Q: What does r2SCAN+rVV10 give for an In_B center in h-BN [P6_3/mmc, hexagonal]?
A: The nearest-neighbor In-N distance (charge state +1) is 1.98 angstrom, the indium displacement from the lattice site in the +1 charge state is 1.27 angstrom, the nearest-neighbor In-N distance (charge state 0) is 1.99 angstrom, the indium displacement from the lattice site in the 0 charge state is 1.27 angstrom, the nearest-neighbor In-N distance (charge state -1) is 2.04 angstrom and the indium displacement from the lattice site in the -1 charge state is 1.03 angstrom.